Computed values

Calculations on L12 Pt3V (+1.5% uniaxial strain along [001]) with CHGNet 0.3.0 (machine-learned potential) yield a strain energy of 0.693 meV/atom and a σ (uniaxial, tension positive) of 0.993 GPa.
Calculations on monoclinic ordered CuInS1.5Te0.5 (#5) (+3.6% shear strain between [100] and [010]) with PET-MAD-S 1.6+D3(BJ) (machine-learned potential) yield a strain energy of 3.248 meV/atom and a shear component of the stress tensor of 1.238 GPa.
Calculations on tetragonal tin carbide (#136) (+0.5% uniaxial strain along [001]) with MACE-MPA-0 (machine-learned potential) yield a strain energy of 0.190 meV/atom and a σ (uniaxial, tension positive) of 0.706 GPa.
With DFT (PBEsol), we obtain for tetragonal ordered AlAs0.8Sb0.2 (#82) (-0.8% uniaxial strain along [001]) a strain energy of 0.328 meV/atom and a σ (uniaxial, tension positive) of -0.524 GPa.
With PET-MAD-S 1.6 (machine-learned potential), we obtain for PbCdSn2Se4 (P2/m) (+1.5% uniaxial strain along [100]) a strain energy of 0.965 meV/atom and a σ (uniaxial, tension positive) of 0.776 GPa.
With MACE-MPA-0 (machine-learned potential), we obtain for spinel cadmium aluminate (#227) (+3% shear strain between [110] and [001]) a strain energy of 3.230 meV/atom and a shear component of the stress tensor of 3.196 GPa.
With MACE-MPA-0 (machine-learned potential), we obtain for In3GaP2Sb2 (C2) (+2% biaxial strain in the (100) plane) a strain energy of 4.363 meV/atom and a direction-averaged in-plane stress σip (positive for tension) of 1.183 GPa.
Calculations on orthorhombic scandium gallium aluminum nitride ScGaAlN3 (#44) (-2% biaxial strain in the (001) plane) with r2SCAN meta-GGA yield a strain energy of 13.93 meV/atom and a direction-averaged in-plane stress σip (positive for tension) of -11.55 GPa.
Calculations on wurtzite boron phosphide (+2.25% biaxial strain in the (11-20) plane, other dimensions held) with GFN1-xTB (tight binding) yield a strain energy of 15.52 meV/atom and a direction-averaged in-plane stress σip (positive for tension) of 8.784 GPa.
With SevenNet-0 (machine-learned potential), we obtain for tetragonal titanium tantalum antimonide TiTaSb (#139) (+1.8% shear strain between [001] and [110]) a strain energy of -0.085 meV/atom and a shear component of the stress tensor of -0.029 GPa.
Calculations on trigonal indium aluminum arsenide In5AlAs6 (#156) (-2.25% uniaxial strain along [1-100], other dimensions held) with PET-MAD-S 1.6+D3(BJ) (machine-learned potential) yield a strain energy of 4.232 meV/atom and a σ (uniaxial, tension positive) of -2.271 GPa.
With r2SCAN+rVV10, we obtain for Fr5CuO2Po (P4/mmm) (+1% uniaxial strain along [110]) a strain energy of 0.282 meV/atom and a σ (uniaxial, tension positive) of 0.217 GPa.